Within r2SCAN, D03 TaW<sub>3</sub> is found to have a (1/ρ)(dρ/dT) at room temperature of 0.37 % per K, an electrical resistivity at 77 K of 0.62 micro-ohm cm, a 8 nm wire resistivity at room temperature along the best of three axes of 19 micro-ohm cm, a current-weighted average electron MFP ⟨ℓ⟩ at room temperature of 22 nm, a Drude lifetime τ<sub>D</sub> at room temperature of 21 fs and an electronic thermal conductivity from the Wiedemann–Franz law at room temperature of 160 W m⁻¹ K⁻¹.
Within PBEsol+SOC, PdSbSe (P213) is found to have a (1/ρ)(dρ/dT) at room temperature of 0.35 % per K, an electrical resistivity at 77 K of 7.0 micro-ohm cm, a 8 nm wire resistivity at room temperature along the best of three axes of 79 micro-ohm cm, a current-weighted average electron MFP ⟨ℓ⟩ at room temperature of 7.6 nm, a Drude lifetime τ<sub>D</sub> at room temperature of 12 fs and an electronic thermal conductivity from the Wiedemann–Franz law at room temperature of 19 W m⁻¹ K⁻¹.
Within r2SCAN, tetragonal TmCu2Ge2 (I4/mmm) is found to have a (1/ρ)(dρ/dT) at room temperature of 0.35 % per K, an electrical resistivity at 77 K of 2.4 micro-ohm cm, a 8 nm wire resistivity at room temperature along the best of three axes of 36 micro-ohm cm, a current-weighted average electron MFP ⟨ℓ⟩ at room temperature of 16 nm, a Drude lifetime τ<sub>D</sub> at room temperature of 17 fs and an electronic thermal conductivity from the Wiedemann–Franz law at room temperature of 55 W m⁻¹ K⁻¹.
Within r2SCAN, Mo<sub>2</sub>C (R-3m) is found to have a (1/ρ)(dρ/dT) at room temperature of 0.41 % per K, an electrical resistivity at 77 K of 1.5 micro-ohm cm, a 8 nm wire resistivity at room temperature along the best of three axes of 22 micro-ohm cm, a current-weighted average electron MFP ⟨ℓ⟩ at room temperature of 6.0 nm, a Drude lifetime τ<sub>D</sub> at room temperature of 9.1 fs and an electronic thermal conductivity from the Wiedemann–Franz law at room temperature of 51 W m⁻¹ K⁻¹.
Within PBEsol+SOC, Pt<sub>5</sub>InAs (P4/mmm) is found to have a (1/ρ)(dρ/dT) at room temperature of 0.35 % per K, an electrical resistivity at 77 K of 3.3 micro-ohm cm, a 8 nm wire resistivity at room temperature along the best of three axes of 46 micro-ohm cm, a current-weighted average electron MFP ⟨ℓ⟩ at room temperature of 29 nm, a Drude lifetime τ<sub>D</sub> at room temperature of 38 fs and an electronic thermal conductivity from the Wiedemann–Franz law at room temperature of 44 W m⁻¹ K⁻¹.
Zr<sub>3</sub>NiN (Cmcm) was studied in r2SCAN, where its (1/ρ)(dρ/dT) at room temperature equals 0.38 % per K, its electrical resistivity at 77 K equals 4.5 micro-ohm cm, its 8 nm wire resistivity at room temperature along the best of three axes equals 41 micro-ohm cm, its current-weighted average electron MFP ⟨ℓ⟩ at room temperature equals 5.8 nm, its Drude lifetime τ<sub>D</sub> at room temperature equals 13 fs and its electronic thermal conductivity from the Wiedemann–Franz law at room temperature equals 22 W m⁻¹ K⁻¹.
Pd7Ga3 (C2/m) was studied in r2SCAN, where its (1/ρ)(dρ/dT) at room temperature equals 0.35 % per K, its electrical resistivity at 77 K equals 3.8 micro-ohm cm, its 8 nm wire resistivity at room temperature along the best of three axes equals 26 micro-ohm cm, its current-weighted average electron MFP ⟨ℓ⟩ at room temperature equals 10 nm, its Drude lifetime τ<sub>D</sub> at room temperature equals 17 fs and its electronic thermal conductivity from the Wiedemann–Franz law at room temperature equals 37 W m⁻¹ K⁻¹.
Within r2SCAN, TmNiGe<sub>3</sub> (Cmmm) is found to have a (1/ρ)(dρ/dT) at room temperature of 0.35 % per K, an electrical resistivity at 77 K of 5.7 micro-ohm cm, a 8 nm wire resistivity at room temperature along the best of three axes of 36 micro-ohm cm, a current-weighted average electron MFP ⟨ℓ⟩ at room temperature of 7.6 nm, a Drude lifetime τ<sub>D</sub> at room temperature of 8.9 fs and an electronic thermal conductivity from the Wiedemann–Franz law at room temperature of 24 W m⁻¹ K⁻¹.
Cu3Ag (Pmma) was studied in r2SCAN, where its (1/ρ)(dρ/dT) at room temperature equals 0.36 % per K, its electrical resistivity at 77 K equals 0.40 micro-ohm cm, its 8 nm wire resistivity at room temperature along the best of three axes equals 11 micro-ohm cm, its current-weighted average electron MFP ⟨ℓ⟩ at room temperature equals 34 nm, its Drude lifetime τ<sub>D</sub> at room temperature equals 28 fs and its electronic thermal conductivity from the Wiedemann–Franz law at room temperature equals 310 W m⁻¹ K⁻¹.
BaRhPdSn2 (P4/nmm) was studied in PBEsol+SOC, where its (1/ρ)(dρ/dT) at room temperature equals 0.35 % per K, its electrical resistivity at 77 K equals 5.7 micro-ohm cm, its 8 nm wire resistivity at room temperature along the best of three axes equals 40 micro-ohm cm, its current-weighted average electron MFP ⟨ℓ⟩ at room temperature equals 7.5 nm, its Drude lifetime τ<sub>D</sub> at room temperature equals 12 fs and its electronic thermal conductivity from the Wiedemann–Franz law at room temperature equals 27 W m⁻¹ K⁻¹.
Hf<sub>2</sub>ZrN (Cmmm) was studied in r2SCAN, where its (1/ρ)(dρ/dT) at room temperature equals 0.39 % per K, its electrical resistivity at 77 K equals 3.3 micro-ohm cm, its 8 nm wire resistivity at room temperature along the best of three axes equals 37 micro-ohm cm, its current-weighted average electron MFP ⟨ℓ⟩ at room temperature equals 8.0 nm, its Drude lifetime τ<sub>D</sub> at room temperature equals 14 fs and its electronic thermal conductivity from the Wiedemann–Franz law at room temperature equals 30 W m⁻¹ K⁻¹.
Heusler Cu<sub>2</sub>TiIn (Fm-3m) was studied in r2SCAN, where its (1/ρ)(dρ/dT) at room temperature equals 0.36 % per K, its electrical resistivity at 77 K equals 3.1 micro-ohm cm, its 8 nm wire resistivity at room temperature along the best of three axes equals 29 micro-ohm cm, its current-weighted average electron MFP ⟨ℓ⟩ at room temperature equals 7.0 nm, its Drude lifetime τ<sub>D</sub> at room temperature equals 13 fs and its electronic thermal conductivity from the Wiedemann–Franz law at room temperature equals 40 W m⁻¹ K⁻¹.